PBEsol predicts that model 655261 of the silicon (001) surface with 1 chlorine, 3 germanium and 2 silicon atoms added has a ΔE vs. initial structure of -1.65 eV.
PBEsol gives HfO2: monoclinic HfO2 with 1 Ti added, and 1 Hf and 1 O removed, structure fd3c45 a ΔE vs. initial structure of -0.35 eV.
PBEsol gives SiO2: α-quartz with 1 C, 1 Na and 1 O added, in charge state +1, structure edc9e0 a ΔE vs. initial structure of 0.73 eV.
PBEsol gives SiC: 4H-SiC with 2 C and 3 O added, in charge state −1, structure c03971 a ΔE vs. initial structure of 0.50 eV.